DFT results

Calculations on a surface Ir atom (bonded to 9 Ir, and to Br of the adsorbate; 1.2 Å below the adsorbate-free surface's top heavy atom) beside intact adsorbed Br2 on O-covered Ir(111) (0.25 ML, fcc sites, 2×2) (0.98 nm⁻² coverage) with r2SCAN+rVV10 (remark: at best metastable, as a reacted form is lower) yield a lower end of the Ir–Ir bond-length range of 2.70 Å, a longest Ir–Ir bond length of 2.75 Å and a substrate–adsorbate bond distance d(Ir–Br) of 2.45 Å.